Calculated properties

Q: What does RPBE + harmonic transition-state theory on rescaled r²SCAN geometries and vibrations give for O diffusing interstitially in cubic ScAl in #221 (remark: not checked against measurements)?
A: The log₁₀ D (D in m²/s) at 100 °C is -31.5, the log₁₀ D (D in m²/s) at 400 °C is -20.2, the log₁₀ D (D in m²/s) at 800 °C is -15.1, the Arrhenius activation energy E<sub>a</sub> of diffusion at 400 °C is 1.86 eV and the log10 D<sub>0</sub> (D<sub>0</sub> in m²/s, T = 400 °C) is -6.3.

Q: What does PBEsol + harmonic transition-state theory on rescaled r²SCAN geometries and vibrations give for H diffusing interstitially in hexagonal TiB<sub>2</sub> in #191 (without tunneling correction, fastest direction, parallel to the (001) plane) (remark: not checked against measurements)?
A: The log₁₀ D (D in m²/s) at 100 °C is -14.5, the log₁₀ D (D in m²/s) at 400 °C is -11.1, the log₁₀ D (D in m²/s) at 800 °C is -9.5, the Arrhenius activation energy E<sub>a</sub> of diffusion at 400 °C is 0.56 eV and the log10 D<sub>0</sub> (D<sub>0</sub> in m²/s, T = 400 °C) is -6.9.

Q: What does r²SCAN+rVV10 + harmonic transition-state theory on rescaled r²SCAN geometries and vibrations give for H migration by the interstitial mechanism in V2AlC in P63/mmc (no tunneling, in the slowest direction, along [001]) (remark: not checked against measurements)?
A: The log₁₀ D (D in m²/s) at 100 °C is -36.2, the log₁₀ D (D in m²/s) at 400 °C is -22.2, the log₁₀ D (D in m²/s) at 800 °C is -15.8, the Arrhenius activation energy E<sub>a</sub> of diffusion at 400 °C is 2.31 eV and the log10 D<sub>0</sub> (D<sub>0</sub> in m²/s, T = 400 °C) is -5.0.

Q: What does RPBE + harmonic transition-state theory on rescaled r²SCAN geometries and vibrations give for a single N atom inserted into amorphous TaN (averaged over structural models, excluding tunneling) (remark: not checked against measurements; the glass itself settled at a site, which makes this unsure; a most stable site has a host atom moved to another place, and a lower one may have been missed; exchange with the host's own atoms wasn't searched, and may be easier; for H in metallic glasses such barriers are mostly above the measured ones; a learned potential made the glass; may be off by several orders of magnitude)?
A: The log₁₀(D/m² s⁻¹) at 25 °C is -54.6, the log₁₀(D/m² s⁻¹) at 100 °C is -44.9 and the log₁₀(D/m² s⁻¹) at 400 °C is -27.7.